First-principles data

## Rh(CH2CHCHCH2)Cp adsorbed on Rh(211) precovered with 1.7 (Cp) per nm², 1.78 nm² cell
RPBE//rev-vdW-DF2 results
remark: the same calculation in rev-vdW-DF2 missed its lab check on clean surfaces; the search may have missed a lower arrangement of the layer
formation energy (against Rh(CH2CHCHCH2)Cp(g)): 0.51 eV
change in E_ads with respect to the pristine surface (positive = less strongly bound): 1.76 eV

## isolated slab with 8 metal-atom layers built from bulk ferroelectric Pca21 HfO2 in the (101) orientation, polar axis c, with 1 HCl taken up on each face per 36 Å² cell
LDA on r2SCAN+rVV10 geometries results
remark: not checked against measurements; includes the effect of the field from its faces' net charge; the bare film is only metastable; it may have no barrier to the lower form; only metastable
average adsorption energy E_ads per HCl molecule, referenced to the clean slab (negative if favourable): -2.906 eV

## aqueous reaction of HF with the Si model cluster SiH3-SiH3 that cleaves its Si–Si bond, 4 further explicit waters, etchant at 1 mol/L, associative path
PBE0-D3(BJ)/SMD//B3LYP-D4 results
remark: this method missed its lab check
ΔG_RC relative to isolated reactants (T = 25 °C): 28.2 kJ/mol
free energy of activation from the separated reactants to the first transition state at 25 °C (Si–F bond formation with 2 hydrogen transfers): 83.8 kJ/mol
ΔG(INT) vs. separated reactants (adduct, 25 °C): 77.9 kJ/mol
ΔG(separated reactants → product complex) at 25 °C: -33.6 kJ/mol

## a-Ta60Si15C25, melt-quenched
PBEsol results
remark: some light atoms bonded to each other; a learned potential made the glass
minimum Si–Si interatomic distance: 2.28 Å
d_min(Si–C): 1.89 Å
d_min(Si–Ta): 2.39 Å
minimum C–C interatomic distance: 1.44 Å
d_min(C–Ta): 2.03 Å
minimum Ta–Ta interatomic distance: 2.55 Å